SrTiSi2O7 (Cmcm) was studied in DFT-r2SCAN, where its theoretical band gap equals 4.2 eV.